Computed values

compound & space group & system & theory & remark & result \\
\hline
Fe2Cr2As2O9 & Pbam & temperature: 300 & Boltzmann equation in r2SCAN+U & without scattering by spins & mean lattice thermal conductivity at 300 K by the Boltzmann equation in r2SCAN+U 10.05 W/(m K); lattice thermal conductivity in r2SCAN+U at 300 K in the worst direction 7.08 W/(m K); ratio of the lattice thermal conductivity in r2SCAN+U at 300 K in the best direction to that in the worst 1.7 \\
NiAu$_2$GeO$_4$ & P2/m & temperature: 300 & Boltzmann equation in PET-OMat, on a structure that the potential relaxed and DFT didn't & - & mean lattice thermal conductivity at 300 K by the Boltzmann equation in a learned potential 16.43 W/(m K); lattice thermal conductivity in its best direction at 300 K by the Boltzmann equation in a learned potential 21.89 W/(m K); lattice thermal conductivity in its worst direction at 300 K by the Boltzmann equation in a learned potential 13.03 W/(m K); ratio of the best direction's lattice thermal conductivity to the worst's at 300 K by the Boltzmann equation in a learned potential 1.68; mean lattice thermal conductivity with one isotope of each element at 300 K by the Boltzmann equation in a learned potential 16.63 W/(m K); mean width of the phonons, as a share of their frequency, at 300 K by the Boltzmann equation in a learned potential 1.30 % \\
Al$_{15}$Si$_4$ & I$\bar{4}$3d & - & DFT (r2SCAN) & - & volume 16 Å³ per atom \\
CsRb$_2$Ta$_3$O$_6$(BO$_3$)$_2$ & Amm2 & - & DFT (r2SCAN) & - & volume 14 Å³ per atom \\